CsPd3Te2 (R-3m)
functional: r2SCAN+rVV10
magnetization M: 0.00 μB per atom

ThCuAs2 (P4/nmm)
functional: r2SCAN meta-GGA
magnetization M: 0.00 μB per atom

Ag with 1% Cu, 200 nm grains and Σ5(310) boundaries
functional: DFT (PBE)
E_segr: -0.290 eV

Cs2AgBiCl6 double perovskite
functional: DD-RSH-CAM with spin-orbit coupling
theoretical DD-RSH-CAM minimum direct gap minus fundamental gap: 0.51 eV

Ti3IrGa5H (P-6), spin-restricted
functional: r2SCAN meta-GGA
crystal density: 7.99 g/cm³
atomisation energy per atom: 4.21 eV atom⁻¹
electronic density of states at the Fermi level N(EF): 0.604 per eV per atom

Pt3Bi2Se2 (I213)
functional: r2SCAN meta-GGA
ΔEf: -0.34 eV atom⁻¹

+0.5% strained H-Si(O)-O-Si-CN dimer
functional: VASP (PBE, initial state)
N 1s chemical shift: -0.55 eV
ΔEB(Si 2p) of the left atom: 0.29 eV

crystal of GaSb grown at anion share 0 and a temperature of 520 °C, with silicon doping of 10^18.1 per cm³
functional: our DFT code (r2SCAN)
log10 of the free hole concentration p in cm⁻³: 19.59
acceptor binding energy: 0.0101 eV
solute supersaturation Δμ: -0.574 eV

AcPd (Cmcm)
functional: r2SCAN+rVV10
magnetization M: 0.00 μB per atom

Si: the Si(001) surface with 4 Cl added and 2 Si removed, structure e7b56e
functional: our DFT code (PBEsol)
energy relative to the starting structure: -0.61 eV

crystal of GaSb grown at anion share 0.6 and a temperature of 700 °C, with beryllium doping of 10^20.56 per cm³
functional: our DFT code (r2SCAN)
remark: in holes, at the solubility limit
log10 of the doping limit per cubic centimeter: 20.46

Y2CuO2Cl3(10-10) surface (P3m1)
functional: r2SCAN+rVV10
surface energy σ: 0.56 J/m2